Simulation summary

Calculations on MoNi₄Cu₂ in Cmmm, No. 65 with r²SCAN yield a formation energy from the elements of 0.07 eV/atom.

Calculations on CuZn4 in Cm with r²SCAN yield a formation energy from the elements of -0.02 eV/atom.

Calculations on LaY₂MgCo in P4/mmm, No. 123 with r²SCAN yield a formation energy from the elements of 0.01 eV/atom.

With r2SCAN+rVV10, we obtain for KPuCl₅ in C2/c, No. 15 a formation energy from the elements of -2.17 eV/atom.

Calculations on CaFeIrC₂ in Cm, No. 8 with r²SCAN yield a formation energy from the elements of 0.15 eV/atom.

Calculations on Cs₂Sr(CO₃)₂ in R3̄m, No. 166 with r²SCAN yield a formation energy from the elements of -2.13 eV/atom.

With r²SCAN, we obtain for AcNiZn₂ in Cmcm, No. 63 a formation energy from the elements of -0.34 eV/atom.

Calculations on Au₂ZrAl in Fm3̄m, No. 225 with r²SCAN yield a formation energy from the elements of -0.58 eV/atom.

With r²SCAN, we obtain for Y3Co in C2/m a formation energy from the elements of -0.05 eV/atom.

With r2SCAN+U, we obtain for Na₂PbNpCl₈ in P2/m, No. 10 a formation energy from the elements of -1.89 eV/atom.

With r²SCAN, we obtain for HfZr2NiPd3As4 in Pm a formation energy from the elements of -0.88 eV/atom.

Calculations on Y₂ZrCu₆ in P6/mmm, No. 191 with r²SCAN yield a formation energy from the elements of -0.16 eV/atom.